First-principles data

compound & system & functional & remark & XPS chemical shift ΔE$_{b}$ of the O 1s level relative to its mean in the defect-free film [eV] \\
\hline
InGaZnO$_{4}$ in the amorphous phase & O atom (neighbours Ga at 1.90 Å (which has 4 O), Ga at 1.90 Å (4 O), Zn at 2.09 Å (4 O), Zn at 2.20 Å (5 O); 2.72 Å from the defect) at an O vacancy (charge +2; the missing O was bonded to 1 Ga and 3 Zn; nearest metals Zn at 2.1 Å, Zn at 2.6 Å, Zn at 2.7 Å, Ga at 2.9 Å and In at 3.5 Å) & HSE06 ΔSCF on r²SCAN geometries & not checked against measurements; a learned potential made the glass; without the cell's charged background, about 0.2 eV higher per unit of positive charge & 0.30 \\